First-principles data

formula; space group; theory; remark; result
Fe5CoGa2; #160; r2SCAN; -; magnetization M 1.7 μB per atom
body-centered cubic sodium(100) on orthorhombic platinum dioxide (110); -; r²SCAN+rVV10; this method failed a lab check: work of separation; ideal work of separation 3.15 J m⁻²
cubic barium zirconate (100) with a cubic sodium fluoride (100) overlayer; -; r²SCAN+rVV10 with HSE06 band edges; -; "VBO (NaF relative to BaZrO3) -2.84 eV; CBO (NaF relative to BaZrO3) 1.32 eV"
lead hafnate–PbTi0.75Hf0.25O3 heterointerface (substrate: KTaO3(001)); -; a dielectric-dependent hybrid + spin-orbit coupling; -; "VBO (PbHfO3 relative to PbTi0.75Hf0.25O3) -0.140 eV; calculated band gap E_g of PbHfO3 3.05 eV; calculated band gap E_g of PbTi0.75Hf0.25O3 2.50 eV"
hexagonal tungsten diselenide (0001) with a trigonal zirconium diselenide (0001) overlayer; -; r²SCAN+rVV10 with HSE06 band edges; -; "VBO (ZrSe2 relative to WSe2) -0.561 eV; CBO (ZrSe2 relative to WSe2) -1.13 eV"
monoclinic magnesium metavanadate (10-1) with a t-HfO2(001) overlayer; -; r²SCAN+rVV10 with HSE06 band edges; -; "VBO (HfO2 relative to MgV2O6) -0.0324 eV; CBO (HfO2 relative to MgV2O6) 2.29 eV"
trigonal silica(10-11) with a cubic ruthenium monosilicide (110) overlayer, fit 2; -; r²SCAN+rVV10 with HSE06 band edges; -; "VBO (RuSi relative to SiO2) 4.13 eV; CBO (RuSi relative to SiO2) -3.04 eV"
cadmium sulfide–Zn0.75Cd0.25S0.5Te0.5 heterointerface (substrate: InP(110)); -; HSE06 + spin-orbit coupling; -; "CBO (Zn0.75Cd0.25S0.5Te0.5 relative to CdS) 0.677 eV; VBO (CdS relative to Zn0.75Cd0.25S0.5Te0.5) -0.952 eV; calculated band gap E_g of CdS 2.09 eV; calculated band gap E_g of Zn0.75Cd0.25S0.5Te0.5 1.81 eV"
3C-Ag(100) on rhombohedral ScAlCO(10-11); -; r²SCAN+rVV10; -; "shortest interatomic distance across the interface 2.24 angstrom; interface dipole potential step ΔV 1.52 eV"
titanium dioxide (101) (P42/mnm) with a trigonal strontium metaantimonate (11-20) overlayer; -; r²SCAN+rVV10 with HSE06 band edges; -; "VBO (SrSb2O6 relative to TiO2) -1.64 eV; CBO (SrSb2O6 relative to TiO2) -0.155 eV"
I4/mmm In(101) on P63/mmc Ti(0001), fit 2; -; r²SCAN+rVV10; -; "ideal work of separation 2.51 J m⁻²; shortest interatomic distance across the interface 2.79 angstrom; ΔΦ (In relative to Ti) -0.791 eV"
film of D8m pentatungsten trisilicide (101) on chalcopyrite CuBS2(101); -; r²SCAN+rVV10 with HSE06 band edges; this method failed a lab check: a barrier's change between two metals on one substrate; "Schottky barrier height for electrons 1.70 eV; Schottky barrier height for holes 1.04 eV"
face-centered cubic platinum(111) on bct indium(110); -; r²SCAN+rVV10; -; "ideal work of separation 3.16 J m⁻²; shortest interatomic distance across the interface 2.63 angstrom; ΔΦ (Pt relative to In) 1.72 eV"
Rh2Si on InGaAs2(110); -; r2SCAN; -; interfacial energy 1.01 J m⁻²
Pnma SrCaSi(100) on Pnma ScAlO3(110); -; r²SCAN+rVV10 with HSE06 band edges; -; "VBO (SrCaSi relative to ScAlO3) 3.58 eV; CBO (SrCaSi relative to ScAlO3) -2.12 eV"
cubic cadmium sulfide (110) with an orthorhombic praseodymium scandate (001) overlayer; -; r²SCAN+rVV10 with HSE06 band edges; 4f levels left out; "VBO (PrScO3 relative to CdS) -0.841 eV; CBO (PrScO3 relative to CdS) 3.11 eV"